Computed values

Within r2SCAN, P replacing Te (P_Te) (site 2 of 4) in monoclinic Sn₂Pb₃SeTe₄ (space group Cm) (1-in-12 replacement) is found to have a unit-cell edge length a of 7.712 angstrom, a unit-cell parameter b of 4.494 angstrom, a lattice parameter c of 18.62 angstrom, an average distance from the impurity site to the 6 nearest atoms of 2.943 angstrom and a relative change in volume per atom of -2.552 %.
The (112̄0) surface plane of trigonal NaRhS₂ (sodium rhodium sulfide) (space group P3̄m1) (10.8 Å thick layer) was studied in WC (remark: doubtful: it includes the strain energy of another functional's geometry), where its surface energy equals 1.07 J m⁻².